Computed values

crystal  space group  system  method  bond angle S-S-S [degrees]
zinc-blende ZnS  F-43m  S on Zn's site, charge +1, Cs but nearly C2v symmetry, atom: the defect's S, with 2 S as neighbours  r2SCAN  117